Task: estimate the r2SCAN result for La4CaN4 (space group No. 87).
Answer: compression modulus 82 GPa

Q: What does r2SCAN+U give for VTiCrO6 (space group No. 7)?
A: The compression modulus is 174 GPa.

Q: What does r2SCAN give for Ti4GeN2 (space group No. 63)?
A: The compression modulus is 201 GPa.

Task: estimate the r2SCAN+rVV10 result for KCsI2 (space group No. 166).
Answer: compression modulus 12 GPa

Task: estimate the r2SCAN result for YTaIr2Sb2 (space group I-42d).
Answer: compression modulus 151 GPa

Task: estimate the r2SCAN result for CaGeO3 garnet.
Answer: compression modulus 129 GPa
Experimentally, it has a bulk modulus of 124 GPa (garnet).

Q: What does r2SCAN give for Ac4AsS3 (space group No. 166)?
A: The compression modulus is 73 GPa.

Task: estimate the r2SCAN result for GaInAg2Te2Se2 (space group No. 1).
Answer: compression modulus 48 GPa

Task: estimate the r2SCAN+rVV10 result for Zr3SeS5 (space group No. 31).
Answer: compression modulus 44 GPa

Task: estimate the r2SCAN result for Ba2WO4 (space group I4/mmm).
Answer: compression modulus 130 GPa

Task: estimate the r2SCAN+U result for CaCo5O10 (space group C2/c).
Answer: compression modulus 69 GPa

Q: What does r2SCAN give for K3BaNb4O12 (space group Im-3m)?
A: The compression modulus is 193 GPa.

Q: What does r2SCAN give for GaNi2Ti3 (space group No. 227)?
A: The compression modulus is 158 GPa.

Q: What does r2SCAN+rVV10 give for La2Te5 (space group No. 63)?
A: The compression modulus is 47 GPa.

Task: estimate the r2SCAN result for Mg5Ag2Sb4 (space group P-42m).
Answer: compression modulus 46 GPa

Task: estimate the r2SCAN result for ZnMgGe2As4 (space group No. 17).
Answer: compression modulus 64 GPa

Task: estimate the r2SCAN+D4 result for CuGa2F7 (space group C2/c).
Answer: compression modulus 33 GPa

Task: estimate the r2SCAN+rVV10 result for BiY4Se3 (space group No. 221).
Answer: compression modulus 77 GPa

Task: estimate the r2SCAN result for Ir2Sc2Ba3O12 (space group No. 224).
Answer: compression modulus 156 GPa

Q: What does r2SCAN give for TiCu2Se3 (space group No. 59)?
A: The compression modulus is 20 GPa.

Task: estimate the r2SCAN result for V2TiO6 (space group No. 136).
Answer: compression modulus 251 GPa

Task: estimate the r2SCAN result for BeYSi (space group No. 187).
Answer: compression modulus 98 GPa

Q: What does r2SCAN give for NiB (space group No. 63)?
A: The compression modulus is 278 GPa.

Task: estimate the r2SCAN result for ErCa3O4 (space group No. 221).
Answer: compression modulus 135 GPa